## K9Ta10O30 (space group P-1)
r²SCAN results
formation energy: -2.89 eV per atom